Simulation summary

Crystal; Space group; Method; Result; experiment
AuAg2Sn2; Pmma, orthorhombic; r2SCAN; "density 9.795 g/cm³; mean distance to the nearest neighbour 2.832 Å; lattice constant a 5.642 Å; lattice constant b 4.571 Å; lattice constant c 8.548 Å; mean distance from the Ag site to its first shell of neighbours 2.973 Å"; -
NbCo4Al3; P4/mmm, tetragonal; r2SCAN; "density 7.145 g/cm³; mean distance to the nearest neighbour 2.460 Å; lattice constant a 2.787 Å; lattice constant c 12.26 Å; mean distance from the Nb site to its 8 nearest neighbours 2.684 Å"; -
Ti6CoAu; I4/mmm, tetragonal; r2SCAN; "density 7.079 g/cm³; mean distance to the nearest neighbour 2.721 Å; lattice constant a 4.349 Å; lattice constant c 13.47 Å; mean distance from the Au site to its 8 nearest neighbours 2.698 Å"; -
ordered ScZn2.5Hg0.5; Amm2, orthorhombic; r2SCAN; "density 7.485 g/cm³; mean distance to the nearest neighbour 2.737 Å; lattice constant a 4.379 Å; lattice constant b 5.843 Å; lattice constant c 10.71 Å; mean distance from the Hg site to its 12 nearest neighbours 2.933 Å"; -
Cu2CdSiS4; Ama2; r2SCAN; "density 4.117 g/cm³; mean distance to the nearest neighbour 2.214 Å; lattice constant a 7.530 Å; lattice constant b 7.473 Å; lattice constant c 11.35 Å"; Cu2CdSiS4 (orthorhombic, Pmn21): density 4.27 g/cm³ (X-ray density)
Sr3LaAg4; R-3m, rhombohedral; r2SCAN; "density 5.965 g/cm³; mean distance to the nearest neighbour 3.281 Å; lattice constant a 5.466 Å; lattice constant c 26.89 Å; mean distance from the Sr site to its 8 nearest neighbours 3.371 Å"; -
Fe2PtAu3Ir2; Pmmm, orthorhombic; PBEsol; "density 17.95 g/cm³; mean distance to the nearest neighbour 2.727 Å; lattice constant a 3.930 Å; lattice constant b 3.931 Å; lattice constant c 7.676 Å; mean distance from the Au site to its 12 nearest neighbours 2.764 Å"; -
Co2Pt7; P-31m; r2SCAN; "density 18.75 g/cm³; mean distance to the nearest neighbour 2.676 Å; lattice constant a 4.755 Å; lattice constant c 6.711 Å; mean distance from the Co site to its 12 nearest neighbours 2.709 Å"; -
MgHfZnCd; Amm2, orthorhombic; r2SCAN; "density 8.294 g/cm³; mean distance to the nearest neighbour 2.849 Å"; -
Ga4B3N6P; R3m, rhombohedral; r2SCAN; "density 5.080 g/cm³; mean distance to the nearest neighbour 1.736 Å; lattice constant a 3.039 Å; lattice constant c 52.29 Å; mean distance from the Ga site to its first shell of neighbours 1.910 Å"; -
Pb3HgS4; P-43m; r2SCAN; "density 5.928 g/cm³; mean distance to the nearest neighbour 2.696 Å; lattice constant a 6.433 Å; mean distance from the Pb site to its 4 nearest neighbours 2.852 Å"; -
ordered W0.5Mo0.5S3; P3m1, trigonal; r2SCAN; "density 3.567 g/cm³; mean distance to the nearest neighbour 2.157 Å; lattice constant a 6.652 Å; lattice constant c 17.20 Å; mean distance from the S site to its first shell of neighbours 2.157 Å"; -